CH3-functionalized a-SiO2 with 4.1 Si-CH3 sites per nm², C atom (in a molecule with no bond to the surface; bonded to 3 H and O) of intact adsorbed Hf(MeCp)2Me(OMe), θ = 0.69 nm⁻²
functional: r2SCAN+rVV10
remark: one small patch, and a learned potential made the glass
bonded C–H distance: 1.10 Å
bonded C–O distance: 1.39 Å
height along the surface normal, measured from the adsorbate-free slab's topmost heavy atom: 2.2 Å

amorphous In-Ga-Zn oxide (In:Ga:Zn = 10:1:1), Ga atom (neighbours O at 1.80, 1.83 and 1.84 Å; nearest metal Ga at 3.06 Å; 1.93 Å from the defect) with the most spin in its sphere at an O vacancy (charge +1; the missing O was bonded to 2 Ga and 1 Zn; nearest metals Ga at 1.8 Å, Ga at 1.9 Å, Zn at 2.1 Å, Ga at 3.2 Å and In at 3.5 Å)
functional: r2SCAN
remark: not checked against measurements; a learned potential made the glass; it may ionize in a larger cell; this method's Ga and In couplings were 30 to 70% too small in two measured radicals; the isotropic part lacks core polarization; this form is never the stable one in HSE06
isotropic hyperfine parameter for ⁶⁹Ga: 692 MHz
gallium-69 principal hyperfine value of least magnitude: 651 MHz
⁶⁹Ga hyperfine coupling Ayy (intermediate-magnitude principal value): 654 MHz
largest-magnitude ⁶⁹Ga A-tensor principal component: 772 MHz

amorphous Ta2O5 with 4.7 OH per nm², reaction MoCl5 → MoCl4* + Cl* at a full inhibitor layer of aniline (bound by aniline + OH* → C6H6N* + H2O; 3.9 per nm²), 1.27 nm² cell, gas at 10 Pa
functional: transition-state theory on r2SCAN+rVV10
remark: not checked against measurements; from a constrained structure, not a true saddle; its electronic state is in doubt; one patch of a glass that a learned potential made; other bonds change too; the adsorbed precursor is ionized, so this holds only at about one per cell; the constraint may raise the top; the product can fall back, so it assumes a further step that takes 1 s; the slab has a lower form; with estimated vibrations
base-10 logarithm of the per-site net rate in s⁻¹ at 250 °C, assuming no competing reactions: -17.5
base-10 logarithm of the per-site net rate in s⁻¹ at 400 °C, assuming no competing reactions: -16.5
base-10 logarithm of the per-site net rate in s⁻¹ at 550 °C, assuming no competing reactions: -15.9

solid Zr(C14H25N2)2(NMe2)2 (C14H25N2 has SMILES CC(=NC1CCCCC1)[N-]C1CCCCC1), molecular crystal, space group P21/c, 4 formula units per primitive cell
functional: PBE0-D4//rev-vdW-DF2
remark: the same calculation in rev-vdW-DF2 missed its lab check on differences between like compounds
sublimation energy excluding zero-point and thermal contributions: 143.2 kJ mol⁻¹
Δ_subH at 298 K (approximated by static Δ_subE − 2RT): 138.3 kJ mol⁻¹
D4 dispersion contribution to the static sublimation energy: 179.1 kJ mol⁻¹

tetragonal perovskite PbTiO3, interstitial C atom, μi = μi(pure element) for every species
functional: HSE06
remark: a lower state may be missing; not checked against measurements
midgap formation energy: 2.30 eV
favored charge state for the Fermi level at the gap center: 4 e
E_f(q = +4, EF = E_VBM): -3.99 eV
E_f(q = 0, EF = E_VBM): 4.94 eV
E_f(q = -1, EF = E_VBM): 7.20 eV
E_f(q = -2, EF = E_VBM): 9.72 eV

initially bare rutile SnO2(110), after adsorbing 2.3 HCl per nm², 1.29 nm² cell
functional: r2SCAN+rVV10
remark: from a provisional projection; sensitive to the slab's thickness
initial-state average ICOHP of the back bonds to Sn left unbroken, for surface O that gains 1 added H neighbors: -6.07 eV
mean ICOHP of remaining oxygen–tin back bonds after the modification at surface O attached to 1 added H: -4.21 eV

the reaction CH3CH2CH2C* → CH3CH2CHC* + H* on Si-terminated C54-TiSi2(111)
functional: r2SCAN+rVV10//rev-vdW-DF2
remark: the same calculation in rev-vdW-DF2 missed its lab check
reaction barrier measured from the adsorbed reactant: 0.76 eV

wurtzite AlN with 16.7% Lu on the cation sublattice, (0001) thin film under -1% biaxial strain, one quasirandom Al40Lu8N48 supercell
functional: r2SCAN
remark: the same calculation in r2SCAN+rVV10 missed its lab check
electronic dielectric constant in the basal plane: 4.60
optical dielectric constant along the c-axis: 4.79

the reaction RuH(PF3)3* → RuH(PF3)2* + PF3* on Ru(0001)
functional: r2SCAN+rVV10//rev-vdW-DF2
remark: the same calculation in rev-vdW-DF2 missed its lab check; an earlier saddle may be higher
reaction barrier measured from the adsorbed reactant: 0.34 eV

dimerized Si0.5Ge0.5(100)-(2×1) with all dimer atoms singly capped by hydrogen, etch step (*Ge)(*GeH)(*Si)SiH + HF(g) → (*GeH)(*Si)SiHF + *GeH (HF breaking the Si-Ge back bond), initial d(Si–H) = 1.49 Å, d(Si–Si) = 2.36 Å, d(Si–Ge) = 2.40 and 2.45 Å at the reacting Si, 2.40 Å bond cleaved, 1.22 nm² supercell
functional: RPBE//r2SCAN+rVV10
remark: r2SCAN+rVV10 missed its lab check on barriers; one random arrangement of the alloy
ΔE‡ relative to the adsorbed reactants: 1.55 eV
relative TS energy (separated reactants = 0): 1.56 eV
reverse barrier: 1.50 eV

amorphous Al2O3 with 7.2 OH per nm², C atom (in C12H33HfN4; bonded to 2 H, N and C; C-N 1.48 Å, C-C 1.52 Å) of reacted Hf(NEtMe)4 (turned into C12H33HfN4 (with H from the slab, on O)), coverage 0.45 per nm²
functional: r2SCAN+rVV10
remark: one small patch, and a learned potential made the glass; the surface is metastable, as it has a lower form; other products may be lower
C-H bond length (min): 1.09 Å
d_max(C–H): 1.10 Å
height along the surface normal, measured from the adsorbate-free slab's topmost heavy atom: 0.8 Å

isolated neutral W–Os atom pair, lowest-lying electronic state obtained
functional: scalar-relativistic r2SCAN
energy of the HOMO with the atoms 0.45 Å apart: -3.23 eV
energy of the HOMO with the atoms 0.5 Å apart: -4.19 eV
energy of the HOMO with the atoms 0.6 Å apart: -3.46 eV
energy of the HOMO with the atoms 0.7 Å apart: -3.92 eV
energy of the HOMO with the atoms 0.8 Å apart: -4.18 eV
energy of the HOMO with the atoms 0.9 Å apart: -4.68 eV

amorphous oxide with a metal composition of In:Ga:Zn = 3:1:2, Zn atom (bonded to 4 O at 1.94 to 2.10 Å), undefected host, quenched structure no. 7
functional: LAK on r2SCAN geometries
remark: such values missed their lab check; a learned potential made the glass
C_Q (e²qQ/h) of ⁶⁷Zn: 17.3 MHz

aqueous cleavage of the Si-Si bond of SiH-Si at a corner of a ten-atom cage cut from silicon and capped with H, as on a (111) face (a cluster model of silicon) by F⁻, with 3 extra explicit water molecules and 1 M etchant, via an associative route
functional: ωB97M-V/SMD//B3LYP-D4
remark: this method missed its lab check
product complex (PC) electronic energy relative to infinitely separated reactants: -65.1 kJ mol⁻¹

Cl at the 52.2° Σ75 (3 -4 0)/(2 -11 10) asymmetric GB in bcc Mo, minimum-energy arrangement found, solute density 2.69 atoms nm⁻²
functional: r2SCAN + Landauer transport
remark: this method missed its lab check on pure metals' clean boundaries; the solute changed the boundary's structure
excess specific resistance relative to the clean boundary: 0.212 fΩ m²
specific resistance: 1.16 fΩ m²
mean electron reflection probability for incidence from the (3 -4 0) grain: 58.0 %
mean electron reflection probability for incidence from the (2 -11 10) grain: 57.3 %
Landauer conductance per unit area: 0.4985 ×10¹⁵ S/m²

gaseous BrCl, name: bromine monochloride
functional: binary-encounter-Bethe (BEB) theory on Hartree-Fock orbitals with an ωB97M-V threshold
remark: not checked against measurements
total electron ionization cross section at 12 eV: 0.295 Å²
total electron ionization cross section at 15 eV: 1.12 Å²
total electron ionization cross section at 20 eV: 2.99 Å²
total electron ionization cross section at 30 eV: 5.27 Å²
total electron ionization cross section at 50 eV: 6.95 Å²
total electron ionization cross section at 70 eV: 7.16 Å²

reaction Sc(Me-amd)2* → Sc(Me-amd)* + Me-amd* on Al/Sc-terminated Al3Sc(111), Me-amd: N,N'-dimethylacetamidinate
functional: RPBE//rev-vdW-DF2
reaction barrier measured from the adsorbed reactant: 1.19 eV

regular network Al-O bond near the interface of a-InGaZn4O7 with an a-Al2O3 overlayer, 1.3 Å into the amorphous Al2O3 from interface 2, total charge 0, reaction: Al-O + H2 → Al-H + H-O
functional: r2SCAN + transition-state theory with a kT/h prefactor
remark: one path at one site in one model; more than one step, with one saddle converged; not checked against measurements
lg(kf/s⁻¹), ZPE-corrected, at 125 °C: -20.3
lg(kf/s⁻¹), ZPE-corrected, at 400 °C: -6.5
base-10 logarithm of the reverse rate constant (s⁻¹) including zero-point energy at 125 °C: 6.9
base-10 logarithm of the reverse rate constant (s⁻¹) including zero-point energy at 400 °C: 9.6

surface reaction CoH(PF3)_ads → CoH_ads + PF3_ads at the Co/Si-terminated (100) surface of CoSi
functional: rev-vdW-DF2
remark: this method puts whole depositions too far uphill
reaction energy relative to isolated adsorbed species, without coadsorbate interactions: 0.04 eV

gas-phase reaction Mo(OtBu)6 + H2O → Mo(OH)(OtBu)5 + tBuOH
functional: r2SCAN-D4//PBE0-D3(BJ)
remark: not checked against measurements
ΔH_rxn at 298 K: -5.7 kJ mol⁻¹

gas-phase reaction SiH3(NsBu2) + NH3 → SiH3(NH2) + HNsBu2
functional: PBE0-D3(BJ)
size of the imaginary frequency along the reaction coordinate at the transition state: 1301 cm^-1
dTS(N-H), breaking bond: 1.328 Å
dTS(Si-N), breaking bond: 1.897 Å
N-H distance of the forming bond at the TS: 1.249 Å
Si-N distance of the forming bond at the TS: 2.048 Å

the aqueous oxidation of the Si-Si bond of SiH(OSiH3)2-SiH3 (a cluster model of silicon's native oxide) by HO2⁻, 3 further explicit waters, etchant at 1 mol/L, multistep oxidation
functional: PBE0-D3(BJ)/SMD//B3LYP-D4
remark: this method missed its lab check; no saddle was found, so a constrained structure stands in for it; in ωB97M-V/SMD it lies below a neighboring minimum, so is no barrier from that side
Gibbs energy of activation Δ‡G for TS1 measured from the isolated reactants (formation of the Si-O bond, 25 °C): 23.9 kJ mol⁻¹

gaseous MnCl(CO), name: carbonylchloromanganese
functional: r2SCAN-D4//ωB97X-D3(BJ)
remark: not checked against measurements
ionization energy without geometry relaxation: 7.84 eV
IP_ad: 7.49 eV
E(neutral) − E(anion) with both at the neutral equilibrium geometry: 1.15 eV

amorphous In-Ga oxide (In:Ga = 1:1), O atom (bonded to 2 In and 1 Ga; 2.56 Å from the defect) at interstitial H (charge -1; as H on metal; nearest metals Ga at 1.6 Å, Ga at 2.0 Å, Ga at 2.8 Å, In at 3.2 Å and In at 3.2 Å)
functional: r2SCAN
remark: such values missed their lab check; a learned potential made the glass; usually not the lowest form at this charge
¹⁷O QCC (C_Q): 5.45 MHz
asymmetry parameter of the nuclear quadrupole interaction: 0.21

orthorhombic CaGa (Cmcm), DFT-r2SCAN optimised structure, a0 < c0 < b0
functional: r2SCAN + spin-orbit coupling
remark: the lattice has imaginary phonons at 295 K in one or more functionals
specific Sharvin conductance, (001) plane: 0.286 ×10¹⁵ S/m²
specific Sharvin conductance, (100) plane: 0.610 ×10¹⁵ S/m²
specific Sharvin conductance, (010) plane: 0.198 ×10¹⁵ S/m²
specific Sharvin conductance, (110) plane: 0.586 ×10¹⁵ S/m²
specific Sharvin conductance, (101) plane: 0.486 ×10¹⁵ S/m²
specific Sharvin conductance, (011) plane: 0.296 ×10¹⁵ S/m²

pristine p(2×2)-reconstructed Ge(100) with buckled dimers, surface Ge atom (bonded to 3 Ge, and to O of the adsorbate; 0.6 Å below the adsorbate-free surface's top heavy atom) beside intact adsorbed iPrOH, θ = 0.78 nm⁻²
functional: r2SCAN ΔSCF on r2SCAN+rVV10 geometries
remark: a 3p hole stands in for the 3d one
EB(Ge 3d5/2) (adsorbate-free surface E_vac = 0, calibrated to one experimental line): 34.27 eV
ΔEB(Ge 3d5/2) relative to the substrate line: 0.47 eV
Ge 3d5/2 initial-state shift vs. the substrate line: 0.37 eV
screening component of the substrate-referenced germanium 3d5/2 binding-energy shift: 0.10 eV

monoclinic InGaZnO4 (P2/m), substitutional Se impurity at the O site, Ga and Zn ordered in rows, charge +1, spin 1/2, on the O site with 2 Ga and 2 Zn at a mean 2.03 Å, about Cs symmetry, nucleus: O with 1 Ga at 1.86 Å and 2 Zn at 1.97 to 1.99 Å, 2.83 Å from the atom with the most spin, mean of 2 alike
functional: HSE06
remark: this charge is never the stable one
¹⁷O A-tensor eigenvalue of smallest magnitude: -21.7 MHz
oxygen-17 hyperfine interaction tensor eigenvalue with the middle absolute value: -21.9 MHz
¹⁷O A-tensor eigenvalue of largest magnitude: -68.2 MHz
core spin-polarisation contribution to A_iso(¹⁷O): 12.7 MHz

bare RuAl(110) surface, Co atom (in C10H8Co; bonded to 10 C, and to Ru of the surface) of reacted CoCp2 (split into C10H8Co (on Ru) and 2 × H (on Ru)), θ = 1.00 nm⁻²
functional: RPBE ΔSCF on r2SCAN+rVV10 geometries
remark: not checked against measurements; other products may be lower; less sure for a transition metal in a compound
core-level Co 2p3/2 binding-energy shift (relative to Co bonded to 7 C in gaseous CoCp(CO)2, after adding the adsorbate-free surface's work function): -2.46 eV

3C-SiC, substitutional Cd impurity at the C site, charge state +4
functional: r2SCAN
d(Cd–Si) for the 4 closest Si atoms: 2.41 Å
stretching force constant between cadmium and each of its 4 nearest silicon atoms: 8.8 eV/Å²

Si, Mo at a substitutional site, charge 0, spin 1, about Td symmetry, nucleus: Mo with 4 Si at 2.44 to 2.45 Å, part of the defect and with the most spin
functional: r2SCAN on HSE06 geometries
remark: transition-metal guests' couplings missed their lab check; the orbital term is left out, and may be large
isotropic ⁹⁵Mo hyperfine coupling a: 19.4 MHz
axial ⁹⁵Mo hyperfine coupling b (A∥ = a + 2b): 0.00 MHz

gaseous AlCpH⁻, singlet, rearranged, anion of: (cyclopentadienyl)hydridoaluminium
functional: ωB97X-D3(BJ)
distance between the closest pair of aluminum and carbon atoms: 2.436 Å
distance between the closest pair of aluminum and hydrogen atoms: 1.739 Å

a-SiCN:H with 39 at.% H (modeled as Si36N22C28H54), reaction Si-C + H2S → Si-SH + H-C of one molecule with one Si-C bond, at one 1.89 Å bond picked for a low transition state and for a low product, with the attacked Si bonded to 1 H, 1 N and 2 C, and the leaving C to 1 H and 3 Si at angles of 90°, 110° and 146° to the bond
functional: transition-state theory on r2SCAN+rVV10
remark: not checked against measurements; the glass is a bond-switching model; rough, as the saddle's unstable mode wasn't resolved; no tunnelling or back reaction
log10 of the pre-exponential factor in s⁻¹ at 900 °C, including the zero-point contribution: 11.2